Calculated properties

| Crystal | Space group | Functional | Shear modulus of elasticity [GPa] | Young's modulus [GPa] |
|---|---|---|---|---|
| CoHPO$_3$·H$_2$O | Pca2$_1$ | r²SCAN+U+rVV10 | 27 | 70 |
| KZrS$_2$F | P2$_1$/m | r²SCAN+rVV10 | 19 | 48 |
| β-CsBiS$_2$ | - | r²SCAN+rVV10 | 10 | 27 |
| magnesium thiogallate | I$\bar{4}$ | r²SCAN+rVV10 | 24 | 62 |
| AgMgGaSe$_3$ | Cc | r2SCAN | 18 | 47 |
| BaSr2O3 | P-3m1 | r2SCAN | 50 | 126 |
| HfTi$_2$C | Cmmm | r2SCAN | 77 | 194 |
| YNiP$_2$ | I$\bar{4}$m2 | r2SCAN | 86 | 211 |
| schreibersite (triiron phosphide) | - | r2SCAN | 73 | 193 |
| bismuth trifluoride | Pnma | r2SCAN | 33 | 85 |
| Li$_2$BeSiS$_4$ | I$\bar{4}$ | r2SCAN | 29 | 73 |
| Ca$_3$As$_2$P | P$\bar{6}$2m | r2SCAN | 34 | 84 |
| RaGe | Cmcm | r2SCAN | 18 | 44 |
| Au$_2$Bi$_3$ | P6$_3$/mmc | r2SCAN | 8 | 24 |
| LuCoAl | Amm2 | r2SCAN | 55 | 138 |
| trirutile LiFe$_2$F$_6$ | P4$_2$nm | r²SCAN+U | 35 | 91 |
| GdCoGa$_2$ | Cmmm | r2SCAN | 48 | 122 |
| Fe$_4$Al$_3$Ge | Pmmm | r2SCAN | 73 | 185 |
| beta-InSe | P63/mmc | r²SCAN+rVV10 | 15 | 38 |
| In$_2$Ga$_4$O$_9$ | P$\bar{1}$ | r2SCAN | 66 | 175 |
| Mg$_2$Al$_2$Te$_2$S$_3$ | P$\bar{3}$m1 | r²SCAN+rVV10 | 22 | 54 |
| Ni$_5$Zn$_3$ | Cmmm | r2SCAN | 68 | 182 |
| BeSnP2 | I-42d | r²SCAN+rVV10 | 55 | 135 |
| TlCrO3 | Pnma | r2SCAN | 90 | 234 |
| Y$_2$HfO$_5$ | Cmcm | r2SCAN | 51 | 139 |
| Cd2Si2AsP3 | C2 | r2SCAN | 40 | 103.5 |
| V$_4$C$_3$ | Cmmm | r2SCAN | 168 | 414 |
| AgZnInTe$_3$ | Cm | r²SCAN+rVV10 | 16 | 44 |
| Mg3O(OH)4 | P-3m1 | r²SCAN+rVV10 | 45 | 109 |
| orthorhombic erbium chromite | - | r²SCAN+U | 109 | 279 |
| cubic perovskite BaNbO3 | Pm-3m | r2SCAN | 99 | 253 |
| Ti2GaN | P63/mmc | r2SCAN | 120 | 292 |